{"formula": "ZnPt6Ta", "sg": "P4/mmm, No. 123", "xc": "DFT (r2SCAN)", "EFG tensor eigenvalue V_zz for Ta [×10²¹ V/m²]": -1.28, "modulus of the tantalum nuclear quadrupole coupling e²Qq/h [MHz]": 98.5, "maximum tantalum nuclear quadrupole resonance (NQR) frequency [MHz]": 21.1}
{"formula": "Au2Y6S", "sg": "P21/c, No. 14", "case": "Au-197 Moessbauer spectrometry", "xc": "DFT (r2SCAN)", "electric quadrupole splitting at the gold nucleus [mm/s]": 2.80, "EFG tensor eigenvalue V_zz for Au [×10²¹ V/m²]": 24.3, "(V_xx − V_yy)/V_zz at the Au site": 0.73}
{"formula": "RbAgO", "sg": "I4/mmm", "xc": "DFT (r2SCAN)", "Frohlich coupling strength for holes": 10.1}
{"formula": "NbRh6Ir2", "sg": "C2/m", "xc": "DFT (r2SCAN)", "EFG tensor eigenvalue V_zz for Ir [×10²¹ V/m²]": -2.49, "(V_xx − V_yy)/V_zz at the Ir site": 0.28}
{"formula": "AlHgLi2F8", "sg": "Cmmm, No. 65", "xc": "r2SCAN shifted to the HSE06 gap", "index of refraction at 589 nm": 1.53}
{"formula": "SrNiN", "sg": "P4/mmm", "xc": "DFT (r2SCAN)", "resistivity × MFP, worst axis [×10⁻¹⁶ Ω m²]": 265}
{"formula": "ZnCu5Ni6", "sg": "Immm, No. 71", "xc": "r2SCAN with spin–orbit coupling", "magnetocrystalline anisotropy coefficient [MJ/m³]": 0.036, "magnetocrystalline anisotropy energy [meV per magnetic atom]": 0.0050}
{"formula": "Hf6Co5", "sg": "Immm", "xc": "r2SCAN with spin–orbit coupling", "magnetocrystalline anisotropy coefficient [MJ/m³]": 0.14, "magnetocrystalline anisotropy energy [meV per magnetic atom]": 0.032}
{"formula": "MgMo2O7", "sg": "P21/c", "case": "at 300 K", "xc": "DFT (r2SCAN)", "upper cut-off frequency enclosing 50% of the integrated spectral thermal conductivity κ(ω) for 100 nm grains [cm⁻¹]": 56, "upper cut-off frequency enclosing 90% of the integrated spectral thermal conductivity κ(ω) for 100 nm grains [cm⁻¹]": 293}
{"formula": "cubic GaAs", "case": "K in an interstitial position, at the allowed chemical potentials that minimize its formation energy", "xc": "r2SCAN with HSE06 band edges", "E_f(q = +1, E_F = E_VBM) [eV]": 2.59}
{"formula": "GaZn2Y8", "sg": "C2/m, No. 12", "xc": "DFT (r2SCAN)", "Curie-Weiss temperature θ_CW [K]": 30}
{"formula": "GeB2F8", "sg": "C2, No. 5", "xc": "r2SCAN+rVV10", "r.m.s. amplitude of vibration of fluorine parallel to the a axis at 298 K [angstrom]": 0.143, "u_rms(F) along b at 298 K [angstrom]": 0.141, "rms displacement of F along c at 298 K [angstrom]": 0.153}
{"formula": "hexagonal MoP", "case": "dilute solid solution of aluminum", "xc": "DFT (r2SCAN)", "remark": "it replaces P", "vacancy–solute binding energy at the most strongly binding neighbor site [eV]": 0.73}
{"formula": "Mn2SrAs2", "sg": "I4/mmm, No. 139", "xc": "r2SCAN with spin–orbit coupling", "manganese orbital moment m_orb for S ∥ c [Bohr magnetons]": 0.017, "Mn orbital moment for magnetization along the a axis [Bohr magnetons]": 0.015}
{"formula": "NbDyO4", "sg": "I41/a, No. 88", "case": "Ti substitutional on Nb, at the allowed chemical potentials that minimize its formation energy", "xc": "r2SCAN with HSE06 band edges", "remark": "further charges may be stable", "E_f(q = -1, E_F = E_VBM) [eV]": 2.73}
{"formula": "Ti2PtAu", "sg": "P4/mmm", "case": "197Au Mössbauer spectrum", "xc": "DFT (r2SCAN)", "electric quadrupole splitting at the gold nucleus [mm/s]": -1.68, "EFG tensor eigenvalue V_zz for Au [×10²¹ V/m²]": -15.8, "(V_xx − V_yy)/V_zz at the Au site": 0.00}